transition-state theory on rev-vdW-DF2//r²SCAN+rVV10 (no better than guessing on published processes) run on bare W(110) versus aminated monoclinic HfO2(001), with 3.8 bridging NH2 and 3.8 bridging OH per nm², initial uptake of tetrakis(dimethylamido)hafnium with no inhibitor, precursor pressure of 10 Pa (remark: this method missed its lab check on sticking probabilities; first steps on ideal surfaces, not a film's selectivity; the slab has a lower form; this approach missed its lab check on selectivity; uptake on W(110) may be too high) finished: log10 of the uptake rate on W(110) over that on nitrided HfO2 (150 °C) = 1.5, log10 of the uptake rate on W(110) over that on nitrided HfO2 (250 °C) = 3.1, log10 of the uptake rate on W(110) over that on nitrided HfO2 (350 °C) = 4.2